Simulation summary

compound  space group  system  method  remark  Δρ⊥/ρ0 (orbital, averaged over three axes, Bλ = 100 T·nm) [%]  Δρ⊥/ρ0 (orbital, averaged over three axes, Bλ = 1000 T·nm) [%]  longitudinal orbital MR (three-axis average, field × mean free path = 100 T nm) [%]  longitudinal orbital MR (three-axis average, field × mean free path = 1000 T nm) [%]
Hf3Ni2Si3  Cmcm, No. 63  structure optimized with r2SCAN, axes chosen so that c > b > a  PBEsol + Boltzmann transport with a constant mean free path  not checked against measurements  1.3  23  0.53  9.8